Computed values

compound; case; functional; remark; result
OH-terminated amorphous HfO2 (6.7 OH nm⁻²); "reaction [C4H9S]* + HfCp2Cl2 → Cl* + [C4H9S]Hf(C5H5)2Cl (HfCp2Cl2 = dichlorobis(cyclopentadienyl)hafnium) at a full inhibitor layer of butanethiol (bound by BuSH + OH* → C4H9S* + H2O; 3.3 per nm²), less one molecule per cell,, 1.19 nm² cell, gas at 10 Pa"; transition-state theory on HSE06-D3(BJ)//r2SCAN+rVV10; "not checked against measurements; from a constrained structure, not a true saddle; one patch of a glass that a learned potential made; the constraint may raise the top; the products lie above the transition state; with estimated vibrations"; log10 of the forward rate constant from the adsorbed state (s⁻¹) at 250 °C 5.1
OH-terminated amorphous Al2O3 (7.2 OH nm⁻²); "reaction O-H* + WCl5 → O-WCl4* + HCl at a full inhibitor layer of bis(dimethylamino)dimethylsilane (bound by SiMe2(NMe2)2 + H* → SiC4H12N* + C2H7N; 1.8 per nm²), 1.11 nm² cell, gas at 10 Pa"; transition-state theory on HSE06-D3(BJ)//r2SCAN+rVV10; "not checked against measurements; from a constrained structure, not a true saddle; one patch of a glass that a learned potential made; the slab has a lower form; the top may be a constrained point on the way into the layer; with estimated vibrations"; log10 of the forward rate constant from the adsorbed state (s⁻¹) at 400 °C 9.4
SiO2(101) (α-cristobalite, 4.9 Si-H/nm²); reaction Si-H* + Ru(tmm)(CO)3 → Si-Ru(CO)3(tmm·H)* (Ru(tmm)(CO)3 = tricarbonyl(trimethylenemethane)ruthenium), 1.63 nm² cell, gas at 10 Pa; transition-state theory on rev-vdW-DF2//r2SCAN+rVV10; "this method missed its lab check on sticking probabilities; with estimated vibrations"; log10 of the forward rate constant from the adsorbed state (s⁻¹) at 250 °C -10.1
clean (0001) facet of Ru; "reaction [CH3S]* + Ru(tmm)(CO)3 → [CH3S]Ru(tmm)(CO)2* + CO (Ru(tmm)(CO)3 = tricarbonyl(trimethylenemethane)ruthenium) at a full inhibitor layer of methanethiol (bound by MeSH → CH3S* + ½ H2; 6.3 per nm²), less one molecule per cell,, 1.57 nm² cell, gas at 10 Pa"; transition-state theory on rev-vdW-DF2//r2SCAN+rVV10; "not checked against measurements; a spectator ligand has slipped on or left its metal; from a constrained structure, not a true saddle; with estimated vibrations"; log10 of the forward rate constant from the adsorbed state (s⁻¹) at 250 °C 7.8
a-Si3N4 surface bearing 4.3 NH2 groups and 4.3 NH groups per nm²; "reaction [C2H3O2]* + HfCl4 → Cl* + [C2H3O2]HfCl3 at a full inhibitor layer of acetic acid (bound by AcOH + NH2* → C2H3O2* + NH3; 4.3 per nm²), less one molecule per cell,, 1.16 nm² cell, gas at 10 Pa"; transition-state theory on ωB97M-V//r2SCAN+rVV10; "not checked against measurements; its edge-sharing tetrahedra may be unusually reactive; one patch of a glass that a learned potential made; the slab has a lower form; with estimated vibrations"; log10 of the forward rate constant from the adsorbed state (s⁻¹) at 250 °C -10.1
clean (110) facet of W; "reaction Mo(CO)6 → Mo(CO)5* + CO* at a full inhibitor layer of benzenethiol (bound by PhSH → C6H5* + S* + ½ H2; 2.0 per nm²), 1.48 nm² cell, gas at 10 Pa"; transition-state theory on optB88-vdW//r2SCAN+rVV10; "not checked against measurements; with estimated vibrations"; log10 of the forward rate constant from the adsorbed state (s⁻¹) at 250 °C 1.6
amorphous TiO2 with 4.1 OH per nm²; reaction aniline → aniline* (which only swaps a proton with the surface), 1.46 nm² cell, gas at 10 Pa; transition-state theory on HSE06-D3(BJ)//r2SCAN+rVV10; "r2SCAN+rVV10 missed its lab check on sticking probabilities; one patch of a glass that a learned potential made; the saddle may be that of another motion; the step only swaps a proton, and leaves the molecule whole; with estimated vibrations"; log10 of the forward rate constant from the adsorbed state (s⁻¹) at 250 °C 0.5
bare Cu(111); "reaction HfCp(NMe2)3 → C11H22HfN3* + H* (by C-H scission; HfCp(NMe2)3 = (cyclopentadienyl)tris(dimethylamido)hafnium) at a full inhibitor layer of butanethiol (bound by BuSH → C4H9S* + ½ H2; 6.1 per nm²), 1.48 nm² cell, gas at 10 Pa"; transition-state theory on rev-vdW-DF2//r2SCAN+rVV10; "not checked against measurements; a surface atom is drawn up, over an unknown barrier; from a constrained structure, not a true saddle; with estimated vibrations"; log10 of the forward rate constant from the adsorbed state (s⁻¹) at 250 °C -27.9
amorphous WO3 with 4.1 OH/nm² (model of the native oxide on W); "reaction [C4H10O3P]* + Ru(tmm)(CO)3 → [C4H10O3P]Ru(tmm)(CO)2* + CO (Ru(tmm)(CO)3 = tricarbonyl(trimethylenemethane)ruthenium) at a full inhibitor layer of butylphosphonic acid (bound by BuPO3H2 + OH* → PC4H10O3* + H2O; 1.4 per nm²), 1.46 nm² cell, gas at 10 Pa"; transition-state theory on rev-vdW-DF2//r2SCAN+rVV10; "not checked against measurements; from a constrained structure, not a true saddle; its electronic state is in doubt; may be too low, as electrons probably enter the slab's coarsely sampled conduction band; one patch of a glass that a learned potential made; with estimated vibrations"; log10 of the forward rate constant from the adsorbed state (s⁻¹) at 250 °C -7.1
bare Mo(110); "reaction GaMe3 → GaMe2* + Me* (GaMe3 = trimethylgallium) at a full inhibitor layer of (dimethylamino)trimethylsilane (bound by SiMe3(NMe2) → SiC5H14N* + ½ H2; 2.0 per nm²), less one molecule per cell,, 1.54 nm² cell, gas at 10 Pa"; transition-state theory on optB88-vdW//r2SCAN+rVV10; "not checked against measurements; from a constrained structure, not a true saddle; the true top may be higher; with estimated vibrations"; log10 of the forward rate constant from the adsorbed state (s⁻¹) at 250 °C 11.0
hydroxylated m-ZrO2(-111) with 4.5 × 10¹⁴ bridging OH/cm²; "reaction Hacac → acac* + H* (by O-H scission; Hacac = acetylacetone (enol)), 1.33 nm² cell, gas at 10 Pa"; transition-state theory on optB88-vdW//r2SCAN+rVV10; "r2SCAN+rVV10 missed its lab check on sticking probabilities; a lower path may exist"; log10 of the forward rate constant from the adsorbed state (s⁻¹) at 250 °C 11.9
clean C54-TiSi2(001) surface; "reaction MoCl5 → MoCl4* + Cl* at a full inhibitor layer of aniline (bound by aniline → C6H6N* + H*; 4.5 per nm²), less one molecule per cell,, 1.57 nm² cell, gas at 10 Pa"; transition-state theory on optB88-vdW//r2SCAN+rVV10; "not checked against measurements; from a constrained structure, not a true saddle; the inhibitors move aside, over an unknown barrier; the slab has a lower form; with estimated vibrations"; "log10 of the forward rate constant from the adsorbed state (s⁻¹) at 400 °C 12.4; log10 of the forward turnover frequency in s⁻¹ at 400 °C, neglecting the reverse reaction 4.1"